Relaxed structures from a DFT study of these cases:
- a layer of atomic O on the N-terminated ε-TaN(10-11) surface; 9.5 O atoms/nm²
- subsurface interstitial O under the N-terminated ε-TaN(10-11) surface
- inward diffusion of O at the N-terminated ε-TaN(10-11) surface
- outward diffusion of O at the N-terminated ε-TaN(10-11) surface
- the transition state for diffusion of O into the N-terminated ε-TaN(10-11) surface

They can include metastable forms, forms that only their symmetry keeps from distorting, and reference structures, such as a clean host or a free molecule. Many lattices were held, and may come from another functional. Learned potentials proposed many of the starting structures, and made any amorphous part.

A slab (45 N, 8 O and 45 Ta atoms), relaxed in rev-vdW-DF2 with the first 33 atoms held:
98
Lattice="9.488 0 0 -3.4012 8.8574 0 0 0 25.2" pbc="T T F"
N 0.359 2.33 5.5
N 5.551 5.282 5.5
N 1.255 8.235 5.5
Ta 6.535 0.306 6.053
Ta 2.239 3.258 6.053
Ta -2.057 6.211 6.053
Ta 0.359 0.523 6.462
N 7.238 2.316 6.462
Ta 5.551 3.475 6.462
N 2.942 5.268 6.462
Ta 1.254 6.428 6.462
N -1.355 8.221 6.462
Ta 3.671 0.74 6.87
Ta -0.625 3.692 6.87
Ta 4.566 6.645 6.87
N 3.864 2.828 7.423
N -0.433 5.78 7.423
N 4.759 8.732 7.423
N 5.551 0.68 7.949
N 1.254 3.633 7.949
N 6.446 6.585 7.949
Ta 7.431 1.608 8.502
Ta 3.134 4.561 8.502
Ta -1.162 7.513 8.502
N 2.942 0.666 8.91
Ta 1.254 1.825 8.91
N -1.355 3.619 8.91
Ta 6.446 4.778 8.91
N 3.837 6.571 8.91
Ta 2.15 7.73 8.91
Ta 4.566 2.043 9.318
Ta 0.27 4.995 9.318
Ta 5.462 7.948 9.318
N -0.429 1.186 9.871
N 4.766 4.133 9.879
N 0.467 7.078 9.88
N 6.451 1.985 10.412
N 2.149 4.937 10.408
N -2.143 7.881 10.397
Ta -0.266 8.817 10.945
Ta 8.333 2.921 10.968
Ta 4.026 5.871 10.956
Ta -2.14 6.071 11.348
N 4.732 7.885 11.34
Ta 6.442 0.175 11.353
N 3.844 1.981 11.358
Ta 2.16 3.143 11.384
N -0.454 4.917 11.388
Ta 0.288 0.404 11.756
Ta 5.475 3.356 11.79
Ta 1.167 6.289 11.792
N 0.472 2.489 12.334
N 5.666 5.432 12.32
N 1.351 8.379 12.313
N 2.165 0.309 12.84
N 7.357 3.259 12.889
N 3.046 6.223 12.864
Ta 4.033 1.261 13.399
Ta 4.935 7.2 13.379
Ta -0.257 4.192 13.485
N 9.059 0.35 13.767
Ta 7.305 1.427 13.789
N 4.728 3.3 13.823
Ta 3.026 4.404 13.789
Ta -1.284 7.342 13.756
N 0.416 6.197 13.856
Ta 1.203 1.698 14.216
Ta 2.045 7.613 14.224
Ta 6.4 4.681 14.253
N 6.518 6.739 14.621
N 5.616 0.815 14.702
N 1.401 3.751 14.814
N 3.998 7.654 15.223
N 3.116 1.473 15.304
N -1.231 4.478 15.467
Ta 4.956 2.537 15.87
Ta 0.72 5.496 15.947
Ta 5.923 8.485 15.856
N 0.427 1.619 16.148
N 5.52 4.672 16.132
N 1.293 7.555 16.212
Ta 8.03 2.401 16.637
Ta -0.628 8.317 16.615
Ta 2.21 2.654 16.763
Ta 3.086 8.48 16.774
N 6.233 1.65 17.118
N -2.414 7.523 17.111
N 2.172 4.782 17.188
Ta 7.24 5.45 17.206
O 8.274 0.404 17.419
O -0.402 6.319 17.421
O 0.971 4.059 17.649
Ta 4.24 5.1 17.565
O 4.022 3.117 17.74
O 2.614 0.968 17.792
O 3.561 6.93 17.849
O 7.908 3.792 17.991
O 5.812 5.415 18.589

A slab (45 N, 8 O and 45 Ta atoms), relaxed in rev-vdW-DF2 with the first 33 atoms held:
98
Lattice="9.488 0 0 -3.4012 8.8574 0 0 0 25.2" pbc="T T F"
N 0.359 2.33 5.5
N 5.551 5.282 5.5
N 1.255 8.235 5.5
Ta 6.535 0.306 6.053
Ta 2.239 3.258 6.053
Ta -2.057 6.211 6.053
Ta 0.359 0.523 6.462
N 7.238 2.316 6.462
Ta 5.551 3.475 6.462
N 2.942 5.268 6.462
Ta 1.254 6.428 6.462
N -1.355 8.221 6.462
Ta 3.671 0.74 6.87
Ta -0.625 3.692 6.87
Ta 4.566 6.645 6.87
N 3.864 2.828 7.423
N -0.433 5.78 7.423
N 4.759 8.732 7.423
N 5.551 0.68 7.949
N 1.254 3.633 7.949
N 6.446 6.585 7.949
Ta 7.431 1.608 8.502
Ta 3.134 4.561 8.502
Ta -1.162 7.513 8.502
N 2.942 0.666 8.91
Ta 1.254 1.825 8.91
N -1.355 3.619 8.91
Ta 6.446 4.778 8.91
N 3.837 6.571 8.91
Ta 2.15 7.73 8.91
Ta 4.566 2.043 9.318
Ta 0.27 4.995 9.318
Ta 5.462 7.948 9.318
N -0.428 1.18 9.876
N 4.767 4.125 9.885
N 0.465 7.089 9.87
N 6.441 1.983 10.417
N 2.156 4.931 10.395
N -2.14 7.889 10.4
Ta 8.312 2.911 10.948
Ta 4.043 5.867 10.946
Ta -0.257 8.829 10.963
N -0.467 4.923 11.347
Ta 6.458 0.182 11.371
N 3.842 1.97 11.394
Ta 2.164 3.132 11.359
Ta -2.15 6.082 11.356
N 4.748 7.882 11.362
Ta 1.182 6.303 11.746
Ta 0.293 0.394 11.772
Ta 5.446 3.342 11.818
N 0.462 2.48 12.296
N 5.661 5.427 12.335
N 1.363 8.41 12.317
N 3.067 6.242 12.819
N 2.168 0.329 12.861
N 7.322 3.258 12.877
Ta -0.308 4.189 13.373
Ta 4.957 7.176 13.399
Ta 4.049 1.274 13.487
N 0.462 6.2 13.714
N 9.06 0.333 13.826
Ta 3.037 4.477 13.817
Ta -1.26 7.356 13.784
Ta 7.355 1.461 13.851
N 4.721 3.276 13.918
Ta 1.165 1.697 14.207
Ta 2.084 7.601 14.172
Ta 6.335 4.632 14.278
N 1.29 3.73 14.61
N 6.522 6.744 14.717
N 5.689 0.835 14.856
N -1.255 4.458 15.318
N 4.036 7.588 15.29
N 3.073 1.609 15.401
Ta 0.867 5.423 15.727
O -0.783 6.735 15.752
N 2.937 4.593 16.036
Ta 6.025 8.515 15.953
N 0.451 1.645 16.205
Ta 5.105 2.485 16.217
N 1.544 7.288 16.154
N 5.639 4.538 16.281
Ta 8.282 2.757 16.448
Ta -0.181 8.567 16.363
Ta 4.167 6.022 16.513
Ta 2.136 2.916 16.766
Ta 3.027 8.759 16.762
Ta -2.148 5.665 16.886
N 6.686 1.901 17.247
O 0.675 4.1 17.293
O 5.838 6.886 17.303
O 4.623 0.628 17.365
N -1.89 8.618 17.384
O 3.72 2.894 17.756
O 3.471 7.277 17.906
O 7.787 4.259 17.958
O -1.258 7.418 17.969

A slab (45 N, 8 O and 45 Ta atoms), relaxed in rev-vdW-DF2 with the first 33 atoms held:
98
Lattice="9.488 0 0 -3.4012 8.8574 0 0 0 25.2" pbc="T T F"
N 0.359 2.33 5.5
N 5.551 5.282 5.5
N 1.255 8.235 5.5
Ta 6.535 0.306 6.053
Ta 2.239 3.258 6.053
Ta -2.057 6.211 6.053
Ta 0.359 0.523 6.462
N 7.238 2.316 6.462
Ta 5.551 3.475 6.462
N 2.942 5.268 6.462
Ta 1.254 6.428 6.462
N -1.355 8.221 6.462
Ta 3.671 0.74 6.87
Ta -0.625 3.692 6.87
Ta 4.566 6.645 6.87
N 3.864 2.828 7.423
N -0.433 5.78 7.423
N 4.759 8.732 7.423
N 5.551 0.68 7.949
N 1.254 3.633 7.949
N 6.446 6.585 7.949
Ta 7.431 1.608 8.502
Ta 3.134 4.561 8.502
Ta -1.162 7.513 8.502
N 2.942 0.666 8.91
Ta 1.254 1.825 8.91
N -1.355 3.619 8.91
Ta 6.446 4.778 8.91
N 3.837 6.571 8.91
Ta 2.15 7.73 8.91
Ta 4.566 2.043 9.318
Ta 0.27 4.995 9.318
Ta 5.462 7.948 9.318
N -0.428 1.182 9.881
N 4.768 4.133 9.88
N 0.469 7.08 9.876
N 6.449 1.986 10.407
N 2.152 4.936 10.403
N -2.145 7.89 10.396
Ta -0.264 8.819 10.943
Ta 8.33 2.916 10.969
Ta 4.035 5.866 10.962
Ta 6.452 0.171 11.347
N 3.84 1.981 11.344
Ta 2.156 3.142 11.369
N -0.457 4.919 11.381
Ta -2.139 6.089 11.36
N 4.736 7.874 11.36
Ta 0.289 0.399 11.776
Ta 5.478 3.356 11.791
Ta 1.166 6.294 11.786
N 0.47 2.49 12.342
N 5.674 5.431 12.337
N 1.365 8.372 12.308
N 2.154 0.314 12.837
N 7.354 3.258 12.875
N 3.05 6.223 12.866
Ta 4.033 1.271 13.372
Ta 4.931 7.179 13.423
Ta -0.264 4.215 13.467
Ta 7.334 1.409 13.747
Ta -1.264 7.35 13.724
N 9.05 0.307 13.82
N 4.742 3.301 13.845
Ta 3.034 4.404 13.756
N 0.415 6.22 13.799
Ta 1.191 1.685 14.24
Ta 2.065 7.58 14.249
Ta 6.418 4.669 14.27
N 5.606 0.772 14.584
N 6.543 6.719 14.626
N 1.365 3.75 14.676
N 3.168 1.622 15.317
N 4.018 7.639 15.353
N -1.124 4.517 15.531
Ta 5.166 2.354 15.824
Ta 6.032 8.263 15.937
Ta 0.985 5.222 16.093
N 1.238 7.358 16.127
N 5.633 4.523 16.215
N 0.468 1.468 16.267
Ta 8.249 2.548 16.401
N 6.682 1.463 16.823
Ta 2.316 2.137 16.978
N -1.973 7.268 16.97
N 2.172 4.138 17.224
Ta 3.242 8.207 17.18
Ta 7.365 5.324 17.343
Ta 0.062 7.778 17.626
O 4.274 2.68 17.663
Ta 4.349 4.697 17.677
O 5.057 8.47 17.68
O 3.481 6.357 17.828
O -0.097 5.853 17.908
O -1.323 3.605 17.986
O 2.583 0.633 18.114
O 1.709 8.363 18.466
O 5.911 5.196 18.69

A slab (45 N, 8 O and 45 Ta atoms), relaxed in rev-vdW-DF2 with the first 33 atoms held:
98
Lattice="9.488 0 0 -3.4012 8.8574 0 0 0 25.2" pbc="T T F"
N 0.359 2.33 5.5
N 5.551 5.282 5.5
N 1.255 8.235 5.5
Ta 6.535 0.306 6.053
Ta 2.239 3.258 6.053
Ta -2.057 6.211 6.053
Ta 0.359 0.523 6.462
N 7.238 2.316 6.462
Ta 5.551 3.475 6.462
N 2.942 5.268 6.462
Ta 1.254 6.428 6.462
N -1.355 8.221 6.462
Ta 3.671 0.74 6.87
Ta -0.625 3.692 6.87
Ta 4.566 6.645 6.87
N 3.864 2.828 7.423
N -0.433 5.78 7.423
N 4.759 8.732 7.423
N 5.551 0.68 7.949
N 1.254 3.633 7.949
N 6.446 6.585 7.949
Ta 7.431 1.608 8.502
Ta 3.134 4.561 8.502
Ta -1.162 7.513 8.502
N 2.942 0.666 8.91
Ta 1.254 1.825 8.91
N -1.355 3.619 8.91
Ta 6.446 4.778 8.91
N 3.837 6.571 8.91
Ta 2.15 7.73 8.91
Ta 4.566 2.043 9.318
Ta 0.27 4.995 9.318
Ta 5.462 7.948 9.318
N -0.427 1.18 9.873
N 4.767 4.132 9.879
N 0.466 7.085 9.879
N 6.45 1.977 10.409
N 2.15 4.941 10.401
N -2.144 7.883 10.404
Ta 8.331 2.912 10.961
Ta 4.034 5.867 10.959
Ta -0.268 8.819 10.96
Ta 6.44 0.168 11.353
N 3.848 1.975 11.355
Ta 2.164 3.139 11.361
N -0.46 4.924 11.363
Ta -2.142 6.078 11.354
N 4.731 7.88 11.353
Ta 0.286 0.398 11.773
Ta 5.486 3.358 11.791
Ta 1.165 6.301 11.787
N 0.477 2.485 12.317
N 5.674 5.431 12.332
N 1.352 8.382 12.322
N 2.158 0.315 12.87
N 7.364 3.241 12.881
N 3.045 6.221 12.867
Ta 4.032 1.282 13.406
Ta -0.247 4.21 13.432
Ta 4.94 7.176 13.4
Ta 3.033 4.389 13.728
N 9.041 0.325 13.789
Ta 7.298 1.401 13.778
N 4.767 3.305 13.819
N 0.42 6.204 13.836
Ta -1.271 7.352 13.81
Ta 1.185 1.726 14.218
Ta 6.472 4.638 14.299
Ta 2.021 7.594 14.256
N 6.514 6.699 14.638
N 5.582 0.789 14.658
N 1.372 3.777 14.656
N 3.114 1.763 15.319
N 3.996 7.612 15.298
N -1.139 4.359 15.421
Ta 5.044 2.487 15.942
Ta 5.929 8.399 15.873
Ta 0.76 5.313 16.004
N 0.419 1.597 16.195
N 5.677 4.413 16.171
N 1.287 7.404 16.258
Ta 8.001 2.329 16.633
Ta -0.667 7.921 16.85
Ta 2.193 2.365 16.934
Ta 3.081 8.283 16.918
N 6.21 1.462 17.133
N -2.534 7.307 17.168
N 1.863 4.345 17.302
O 8.282 0.295 17.426
Ta 6.958 5.265 17.411
O -0.479 6.048 17.486
O 4.013 3.006 17.645
O 2.588 0.691 17.886
O 7.957 3.642 18.007
O 3.313 6.861 18.159
Ta 3.63 4.914 18.433
O 5.614 5.203 18.712
O 3.069 4.573 20.035

A slab (45 N, 8 O and 45 Ta atoms), relaxed in rev-vdW-DF2 with the first 33 atoms held:
98
Lattice="9.488 0 0 -3.4012 8.8574 0 0 0 25.2" pbc="T T F"
N 0.359 2.33 5.5
N 5.551 5.282 5.5
N 1.255 8.235 5.5
Ta 6.535 0.306 6.053
Ta 2.239 3.258 6.053
Ta -2.057 6.211 6.053
Ta 0.359 0.523 6.462
N 7.238 2.316 6.462
Ta 5.551 3.475 6.462
N 2.942 5.268 6.462
Ta 1.254 6.428 6.462
N -1.355 8.221 6.462
Ta 3.671 0.74 6.87
Ta -0.625 3.692 6.87
Ta 4.566 6.645 6.87
N 3.864 2.828 7.423
N -0.433 5.78 7.423
N 4.759 8.732 7.423
N 5.551 0.68 7.949
N 1.254 3.633 7.949
N 6.446 6.585 7.949
Ta 7.431 1.608 8.502
Ta 3.134 4.561 8.502
Ta -1.162 7.513 8.502
N 2.942 0.666 8.91
Ta 1.254 1.825 8.91
N -1.355 3.619 8.91
Ta 6.446 4.778 8.91
N 3.837 6.571 8.91
Ta 2.15 7.73 8.91
Ta 4.566 2.043 9.318
Ta 0.27 4.995 9.318
Ta 5.462 7.948 9.318
N -0.429 1.176 9.878
N 4.762 4.139 9.871
N 0.47 7.082 9.882
N 6.453 1.971 10.403
N 2.152 4.931 10.416
N -2.148 7.897 10.396
Ta 8.334 2.911 10.951
Ta 4.024 5.872 10.969
Ta -0.263 8.825 10.952
N 3.851 1.981 11.348
Ta -2.143 6.093 11.345
Ta 6.443 0.167 11.37
Ta 2.151 3.126 11.375
N -0.461 4.926 11.361
N 4.728 7.878 11.377
Ta 0.263 0.394 11.784
Ta 5.495 3.366 11.754
Ta 1.165 6.292 11.793
N 0.456 2.478 12.335
N 5.664 5.451 12.311
N 1.36 8.378 12.331
N 2.176 0.359 12.819
N 7.361 3.256 12.84
N 3.052 6.171 12.906
Ta 4.071 1.311 13.393
Ta -0.29 4.209 13.431
Ta 4.926 7.162 13.452
N 4.796 3.329 13.741
N 8.998 0.323 13.842
Ta 7.302 1.454 13.826
Ta 2.989 4.317 13.785
N 0.372 6.239 13.813
Ta -1.304 7.39 13.761
Ta 6.434 4.695 14.186
Ta 2.035 7.575 14.25
Ta 1.159 1.72 14.257
N 5.605 0.794 14.764
N 1.267 3.795 14.767
N 6.514 6.725 14.783
N 3.107 2.104 15.163
N -1.61 8.739 15.346
N -1.243 4.505 15.39
N 3.945 7.364 15.397
Ta 4.978 2.689 15.875
N 5.465 4.673 15.988
Ta 0.596 5.543 15.962
Ta 5.782 8.537 15.961
N 1.024 7.673 16.109
N 0.274 1.763 16.264
Ta 7.982 2.677 16.416
Ta 2.965 8.769 16.693
Ta 2.072 2.769 16.751
Ta 3.72 5.572 17.037
Ta -0.724 8.274 16.974
N 6.248 1.85 17.139
Ta 6.833 5.546 17.193
N 1.809 4.716 17.252
O 3.889 3.437 17.413
O -0.667 6.255 17.357
O 8.133 0.053 17.546
O -2.589 7.627 17.452
O 2.568 1.121 17.826
O 2.948 7.111 17.839
O 7.629 3.995 17.917
O 5.259 5.708 18.273

A slab (45 N, 8 O and 45 Ta atoms), relaxed in rev-vdW-DF2 with the first 33 atoms held:
98
Lattice="9.488 0 0 -3.4012 8.8574 0 0 0 25.2" pbc="T T F"
N 0.359 2.33 5.5
N 5.551 5.282 5.5
N 1.255 8.235 5.5
Ta 6.535 0.306 6.053
Ta 2.239 3.258 6.053
Ta -2.057 6.211 6.053
Ta 0.359 0.523 6.462
N 7.238 2.316 6.462
Ta 5.551 3.475 6.462
N 2.942 5.268 6.462
Ta 1.254 6.428 6.462
N -1.355 8.221 6.462
Ta 3.671 0.74 6.87
Ta -0.625 3.692 6.87
Ta 4.566 6.645 6.87
N 3.864 2.828 7.423
N -0.433 5.78 7.423
N 4.759 8.732 7.423
N 5.551 0.68 7.949
N 1.254 3.633 7.949
N 6.446 6.585 7.949
Ta 7.431 1.608 8.502
Ta 3.134 4.561 8.502
Ta -1.162 7.513 8.502
N 2.942 0.666 8.91
Ta 1.254 1.825 8.91
N -1.355 3.619 8.91
Ta 6.446 4.778 8.91
N 3.837 6.571 8.91
Ta 2.15 7.73 8.91
Ta 4.566 2.043 9.318
Ta 0.27 4.995 9.318
Ta 5.462 7.948 9.318
N -0.429 1.18 9.873
N 4.765 4.129 9.881
N 0.471 7.084 9.879
N 6.444 1.991 10.406
N 2.155 4.932 10.408
N -2.139 7.889 10.401
Ta 8.327 2.917 10.95
Ta 4.035 5.861 10.958
Ta -0.259 8.823 10.956
Ta 6.45 0.183 11.349
N 3.842 1.974 11.374
Ta 2.168 3.134 11.367
N -0.452 4.923 11.36
Ta -2.135 6.089 11.36
N 4.732 7.877 11.359
Ta 0.28 0.394 11.76
Ta 5.455 3.351 11.8
Ta 1.183 6.292 11.784
N 0.472 2.48 12.306
N 5.668 5.436 12.322
N 1.367 8.388 12.308
N 7.347 3.275 12.846
N 2.162 0.312 12.858
N 3.057 6.198 12.88
Ta 4.041 1.261 13.437
Ta -0.259 4.2 13.406
Ta 4.935 7.163 13.41
N 9.001 0.327 13.748
Ta 7.326 1.463 13.764
N 0.458 6.214 13.833
Ta -1.244 7.36 13.772
N 4.74 3.286 13.899
Ta 3.025 4.429 13.88
Ta 1.146 1.68 14.215
Ta 6.431 4.671 14.221
Ta 2.084 7.635 14.185
N 5.655 0.802 14.73
N 1.298 3.714 14.66
N 6.554 6.74 14.663
N 3.113 1.49 15.407
N -1.207 4.591 15.41
N 4.08 7.529 15.471
Ta 6.02 8.396 15.84
Ta 5.151 2.505 15.94
Ta 0.757 5.416 15.935
N 1.298 7.445 16.049
N 0.341 1.506 16.149
N 5.702 4.522 16.122
N 2.774 4.747 16.261
Ta 8.297 2.779 16.485
Ta 4.247 5.875 16.739
Ta 2.214 2.61 16.874
N 6.773 1.592 16.984
Ta -0.459 8.35 16.98
Ta 2.641 8.547 17.093
N -2.38 7.702 17.237
O 0.649 3.785 17.253
Ta 7.159 5.513 17.263
O -0.37 6.311 17.406
O 4.089 2.847 17.504
O 2.237 1.063 17.971
O 7.77 3.936 18.058
O 3.525 7.21 18.062
O 1.123 8.79 18.177
O 5.566 5.717 18.259

A slab (45 N, 8 O and 45 Ta atoms), relaxed in rev-vdW-DF2 with the first 33 atoms held:
98
Lattice="9.488 0 0 -3.4012 8.8574 0 0 0 25.2" pbc="T T F"
N 0.359 2.33 5.5
N 5.551 5.282 5.5
N 1.255 8.235 5.5
Ta 6.535 0.306 6.053
Ta 2.239 3.258 6.053
Ta -2.057 6.211 6.053
Ta 0.359 0.523 6.462
N 7.238 2.316 6.462
Ta 5.551 3.475 6.462
N 2.942 5.268 6.462
Ta 1.254 6.428 6.462
N -1.355 8.221 6.462
Ta 3.671 0.74 6.87
Ta -0.625 3.692 6.87
Ta 4.566 6.645 6.87
N 3.864 2.828 7.423
N -0.433 5.78 7.423
N 4.759 8.732 7.423
N 5.551 0.68 7.949
N 1.254 3.633 7.949
N 6.446 6.585 7.949
Ta 7.431 1.608 8.502
Ta 3.134 4.561 8.502
Ta -1.162 7.513 8.502
N 2.942 0.666 8.91
Ta 1.254 1.825 8.91
N -1.355 3.619 8.91
Ta 6.446 4.778 8.91
N 3.837 6.571 8.91
Ta 2.15 7.73 8.91
Ta 4.566 2.043 9.318
Ta 0.27 4.995 9.318
Ta 5.462 7.948 9.318
N -0.432 1.186 9.873
N 4.768 4.132 9.88
N 0.469 7.079 9.881
N 6.448 1.985 10.408
N 2.153 4.935 10.407
N -2.143 7.888 10.392
Ta -0.263 8.82 10.943
Ta 8.326 2.92 10.969
Ta 4.037 5.866 10.961
Ta 6.44 0.169 11.346
N 3.838 1.983 11.349
Ta 2.151 3.142 11.381
N -0.453 4.916 11.388
Ta -2.131 6.09 11.365
N 4.733 7.878 11.352
Ta 0.285 0.405 11.754
Ta 5.478 3.356 11.79
Ta 1.172 6.291 11.797
N 0.465 2.49 12.342
N 5.679 5.431 12.333
N 1.354 8.374 12.313
N 2.153 0.328 12.833
N 7.349 3.252 12.882
N 3.06 6.206 12.859
Ta 4.017 1.282 13.387
Ta 4.942 7.189 13.412
Ta -0.275 4.198 13.482
N 9.036 0.322 13.735
Ta -1.249 7.363 13.717
Ta 7.306 1.394 13.751
N 4.729 3.302 13.842
Ta 3.006 4.386 13.777
N 0.428 6.207 13.839
Ta 1.153 1.667 14.247
Ta 2.144 7.596 14.235
Ta 6.397 4.671 14.257
N 5.578 0.791 14.617
N 6.576 6.745 14.643
N 1.338 3.731 14.776
N 3.123 1.667 15.319
N 4.055 7.727 15.344
N -1.24 4.514 15.484
Ta 5.075 2.402 15.841
Ta 5.987 8.287 15.884
Ta 0.817 5.386 16.04
N 5.491 4.623 16.15
N 1.385 7.312 16.082
N 0.331 1.488 16.25
Ta 8.117 2.556 16.415
N 6.603 1.402 16.931
Ta 2.151 2.445 16.868
Ta 2.686 8.232 17.174
N 2.098 4.446 17.259
Ta 7.181 5.382 17.304
N -2.573 7.439 17.367
O -0.401 6.118 17.539
O 4.117 2.846 17.604
Ta 4.187 4.883 17.592
O 3.659 6.746 17.911
O 8.001 3.715 17.96
O 2.206 1.078 18.196
Ta -0.719 8.041 18.375
O 1.263 8.425 18.423
O 5.762 5.126 18.658
O -1.118 7.625 20.009

A slab (45 N, 8 O and 45 Ta atoms), relaxed in rev-vdW-DF2 with the first 33 atoms held:
98
Lattice="9.488 0 0 -3.4012 8.8574 0 0 0 25.2" pbc="T T F"
N 0.359 2.33 5.5
N 5.551 5.282 5.5
N 1.255 8.235 5.5
Ta 6.535 0.306 6.053
Ta 2.239 3.258 6.053
Ta -2.057 6.211 6.053
Ta 0.359 0.523 6.462
N 7.238 2.316 6.462
Ta 5.551 3.475 6.462
N 2.942 5.268 6.462
Ta 1.254 6.428 6.462
N -1.355 8.221 6.462
Ta 3.671 0.74 6.87
Ta -0.625 3.692 6.87
Ta 4.566 6.645 6.87
N 3.864 2.828 7.423
N -0.433 5.78 7.423
N 4.759 8.732 7.423
N 5.551 0.68 7.949
N 1.254 3.633 7.949
N 6.446 6.585 7.949
Ta 7.431 1.608 8.502
Ta 3.134 4.561 8.502
Ta -1.162 7.513 8.502
N 2.942 0.666 8.91
Ta 1.254 1.825 8.91
N -1.355 3.619 8.91
Ta 6.446 4.778 8.91
N 3.837 6.571 8.91
Ta 2.15 7.73 8.91
Ta 4.566 2.043 9.318
Ta 0.27 4.995 9.318
Ta 5.462 7.948 9.318
N -0.429 1.178 9.877
N 4.765 4.135 9.875
N 0.469 7.084 9.875
N 6.447 1.985 10.403
N 2.153 4.937 10.405
N -2.143 7.879 10.41
Ta -0.265 8.815 10.948
Ta 8.321 2.912 10.95
Ta 4.037 5.865 10.968
N 3.83 1.974 11.35
Ta 2.153 3.132 11.34
Ta 6.47 0.187 11.357
N -0.461 4.929 11.358
Ta -2.15 6.082 11.386
N 4.744 7.878 11.377
Ta 0.282 0.393 11.773
Ta 5.458 3.351 11.777
Ta 1.178 6.3 11.779
N 0.468 2.483 12.303
N 5.656 5.427 12.337
N 1.374 8.398 12.295
N 2.164 0.288 12.86
N 7.338 3.272 12.859
N 3.066 6.218 12.893
Ta 4.032 1.279 13.39
Ta -0.276 4.211 13.39
Ta 4.94 7.172 13.454
N 9.064 0.338 13.789
N 4.702 3.288 13.806
N 0.467 6.245 13.837
Ta 7.364 1.497 13.858
Ta 3.025 4.417 13.853
Ta -1.281 7.357 13.858
Ta 1.216 1.718 14.212
Ta 6.344 4.622 14.249
Ta 2.069 7.671 14.178
N 1.282 3.743 14.642
N 5.627 0.835 14.656
N 6.509 6.677 14.869
N -1.214 4.636 15.298
N 3.968 7.54 15.288
N 3.156 1.601 15.371
Ta 5.856 8.591 15.847
Ta 5.107 2.367 15.921
N 2.818 5.106 15.851
Ta 0.733 5.526 15.894
N 5.49 4.397 16.143
N 1.265 7.543 16.11
N 0.584 1.615 16.181
N 7.634 1.103 16.327
Ta -1.009 2.926 16.418
Ta -0.596 8.443 16.618
Ta 2.944 8.427 16.815
Ta 2.229 2.672 16.89
Ta 7.108 5.775 16.905
O 0.69 3.942 17.232
N -2.401 7.856 17.177
O -0.459 6.39 17.334
O 5.206 1.109 17.395
Ta 4.08 5.278 17.407
O 7.621 3.953 17.756
O 2.564 1.13 17.914
O 3.339 7.036 18.044
O 3.386 3.746 18.227
O 5.75 5.838 18.258

A slab (45 N, 8 O and 45 Ta atoms), relaxed in rev-vdW-DF2 with the first 33 atoms held:
98
Lattice="9.488 0 0 -3.4012 8.8574 0 0 0 25.2" pbc="T T F"
N 0.359 2.33 5.5
N 5.551 5.282 5.5
N 1.255 8.235 5.5
Ta 6.535 0.306 6.053
Ta 2.239 3.258 6.053
Ta -2.057 6.211 6.053
Ta 0.359 0.523 6.462
N 7.238 2.316 6.462
Ta 5.551 3.475 6.462
N 2.942 5.268 6.462
Ta 1.254 6.428 6.462
N -1.355 8.221 6.462
Ta 3.671 0.74 6.87
Ta -0.625 3.692 6.87
Ta 4.566 6.645 6.87
N 3.864 2.828 7.423
N -0.433 5.78 7.423
N 4.759 8.732 7.423
N 5.551 0.68 7.949
N 1.254 3.633 7.949
N 6.446 6.585 7.949
Ta 7.431 1.608 8.502
Ta 3.134 4.561 8.502
Ta -1.162 7.513 8.502
N 2.942 0.666 8.91
Ta 1.254 1.825 8.91
N -1.355 3.619 8.91
Ta 6.446 4.778 8.91
N 3.837 6.571 8.91
Ta 2.15 7.73 8.91
Ta 4.566 2.043 9.318
Ta 0.27 4.995 9.318
Ta 5.462 7.948 9.318
N -0.434 1.188 9.867
N 4.769 4.133 9.88
N 0.469 7.077 9.883
N 6.445 1.982 10.415
N 2.154 4.932 10.408
N -2.14 7.885 10.389
Ta -0.264 8.82 10.945
Ta 8.319 2.917 10.972
Ta 4.034 5.864 10.961
N 3.837 1.981 11.35
N 4.726 7.886 11.338
Ta 6.427 0.17 11.367
Ta 2.151 3.137 11.376
N -0.449 4.913 11.384
Ta -2.127 6.09 11.37
Ta 0.291 0.41 11.735
Ta 5.473 3.355 11.795
Ta 1.171 6.282 11.795
N 0.466 2.485 12.328
N 5.676 5.442 12.325
N 1.338 8.375 12.332
N 2.152 0.32 12.839
N 7.347 3.237 12.897
N 3.076 6.216 12.859
Ta 4 1.297 13.399
Ta 4.937 7.221 13.374
Ta -0.258 4.187 13.467
N 9.036 0.34 13.688
Ta -1.246 7.369 13.745
Ta 7.265 1.365 13.8
N 4.721 3.317 13.829
N 0.432 6.188 13.831
Ta 3.018 4.394 13.88
Ta 1.124 1.672 14.235
Ta 6.413 4.704 14.232
Ta 2.091 7.618 14.242
N 6.536 6.786 14.625
N 5.517 0.815 14.724
N 1.307 3.694 14.853
N 3.057 1.582 15.283
N 4.014 8 15.279
N -1.23 4.55 15.425
O 2.64 5.824 15.408
Ta 4.928 2.563 15.839
Ta 5.928 8.383 15.835
N 0.855 7.637 15.939
N 5.471 4.678 16.085
Ta 0.629 5.443 16.059
N 0.203 1.568 16.237
Ta 8.024 2.678 16.447
Ta 2.076 2.575 16.777
N 6.509 1.569 17.03
Ta 2.489 8.526 16.968
Ta 3.731 5.12 17.19
N -2.603 7.533 17.294
Ta -0.519 8.171 17.325
N 1.77 4.48 17.41
Ta 6.828 5.469 17.393
O 3.964 3.062 17.573
O -0.531 6.164 17.573
O 3.362 6.99 17.717
O 2.203 1.018 17.939
O 7.791 3.87 17.969
O 1.12 8.526 18.356
O 5.307 5.369 18.488
